{"compound": "MgCdZn3S5", "space_group": "R3m", "system": "+2% biaxial strain in the (0001) plane, other dimensions held", "method": "PBEsol", "static permittivity": 9.3}
{"compound": "tetragonal Li3PS4", "space_group": "I-42m", "method": "PBEsol", "static permittivity": 7.0}
{"compound": "monoclinic MgHgZn3S3Te2", "space_group": "Cm", "method": "PBEsol", "remark": "doubtful", "static permittivity": 12.3}
{"compound": "rhombohedral Ba2AuO2I", "space_group": "R-3m", "method": "r2SCAN", "static permittivity": 8.6}
{"compound": "tetragonal Cs3RbS2", "space_group": "P-4m2", "method": "r2SCAN", "static permittivity": 6.7}
{"compound": "cubic perovskite SrSiO3", "method": "PBEsol", "static permittivity": 19.9, "measured": "SrSiO3 (C2/c): static permittivity 7 (approximate value)"}
{"compound": "orthorhombic CsAlS2", "space_group": "Ama2", "method": "r2SCAN", "static permittivity": 7.3}
{"compound": "tetragonal BaSrSn2N4", "space_group": "I-4", "system": "-1% uniaxial strain along [110]", "method": "PBEsol", "remark": "doubtful", "static permittivity": 17.1}
{"compound": "rock-salt ZnO", "system": "-0.5% uniaxial strain along [111]", "method": "PBEsol+D4", "static permittivity": 24.8, "measured": "unstrained ZnO (P63mc): static permittivity 9 (300 K, bulk material)"}
{"compound": "tetragonal Zr2Rh2AsP", "space_group": "P-4m2", "method": "PBEsol", "static permittivity": 22.3}
{"compound": "orthorhombic Na2Be2AsP", "space_group": "Imma", "method": "PBEsol", "static permittivity": 13.3}
{"compound": "rhombohedral NaH3N3C3O3Cl", "space_group": "R3m", "system": "-1.5% biaxial strain in the (0001) plane", "method": "r2SCAN", "static permittivity": 4.0}
{"compound": "BaAgBr3", "space_group": "C2/m", "method": "r2SCAN", "static permittivity": 7.5}
{"compound": "cubic LiTiRhPb", "space_group": "F-43m", "system": "on the lattice of LiZrRhPb", "method": "r2SCAN", "static permittivity": 43.1}
{"compound": "tetragonal RbK3S2", "space_group": "P-4m2", "method": "PBEsol", "static permittivity": 6.2}
{"compound": "LiTaF6", "space_group": "Fm-3m", "system": "on the lattice of LiVF6", "method": "r2SCAN+D3(BJ)-ATM", "static permittivity": 5.1}
{"compound": "tetragonal Ba4Se3Te", "space_group": "I4/mmm", "method": "r2SCAN", "static permittivity": 13.1}
{"compound": "tetragonal Rb2Ca2SbBi", "space_group": "P4mm", "system": "+3% uniaxial strain along [100], other dimensions held", "method": "PBEsol", "remark": "doubtful", "static permittivity": 13.2}
{"compound": "rhombohedral SrCaS2O8", "space_group": "R-3", "method": "r2SCAN+D4", "static permittivity": 8.7}
{"compound": "monoclinic SrCaPb2TeSe3", "space_group": "Pm", "method": "PBEsol", "remark": "doubtful", "static permittivity": 32.1}
{"compound": "KZrPO5", "space_group": "C2/c", "method": "r2SCAN", "static permittivity": 22.5}
{"compound": "Mg2CdHgS2Se2", "space_group": "Pmm2", "system": "+3% biaxial strain in the (010) plane", "method": "PBEsol", "remark": "doubtful", "static permittivity": 11.1}
{"compound": "rhombohedral Mg3ZnS3Te", "space_group": "R3m", "method": "PBEsol", "static permittivity": 8.0}
{"compound": "monoclinic Ca6STeSe4", "space_group": "C2/m", "method": "r2SCAN", "static permittivity": 11.6}
{"compound": "tetragonal ThCl4", "space_group": "I4_1/amd", "method": "r2SCAN", "static permittivity": 9.9}
{"compound": "cubic MgHfIrGa", "space_group": "F-43m", "method": "PBEsol+D3(BJ)-ATM", "remark": "doubtful", "static permittivity": 32.2}
{"compound": "cubic Ba2OsH6", "space_group": "Fm-3m", "method": "LDA", "static permittivity": 11.2}
{"compound": "Ba3SrPb2S8", "space_group": "C2", "system": "on the lattice of Ba3SrSn2S8", "method": "r2SCAN", "static permittivity": 11.5}
{"compound": "rhombohedral CsRbSn2O3", "space_group": "R-3m", "system": "at 6 GPa", "method": "r2SCAN", "remark": "doubtful", "static permittivity": 8.5}
{"compound": "AcBr2I", "space_group": "Cmcm", "system": "+3% uniaxial strain along [010], other dimensions held", "method": "r2SCAN", "static permittivity": 10.0}
{"compound": "monoclinic In2TaNbO8", "space_group": "P2", "system": "+1.5% biaxial strain in the (010) plane, other dimensions held", "method": "r2SCAN", "static permittivity": 20.0}
{"compound": "AlInO2", "space_group": "I4mm", "system": "-2% uniaxial strain along [110]", "method": "PBEsol", "static permittivity": 9.8}